r²SCAN run on Ni3PdP2 (P-62m) finished: relative mass increase Δm/m0 for the first S uptake step = 2.8 %
r²SCAN run on HfFe2Pt5 (I4/mmm) finished: relative mass increase Δm/m0 for the first S uptake step = 12.7 %
r²SCAN run on Nb2RuRh4Pt (I4/mmm) finished: relative mass increase Δm/m0 for the first S uptake step = 1.8 %